First-principles data

At the HSE06 hybrid DFT level, a Si atom (bonded to 1 H at 1.47 Å, 2 O at 1.62 to 1.76 Å and 1 Si at 2.31 Å; bonded to the added H; 0.2 Å into the Si from the interface) at interstitial H (charge +1; 0.5 Å into the amorphous SiO2 from the interface) in a stack of atomistic model 3 of SiO$_2$ on the (001) surface of silicon (remark: one small model of the interface; includes a wider rearrangement of the stack) shows a ground-state intrinsic atomic orbital (IAO) charge on the silicon atom of 1.08 e.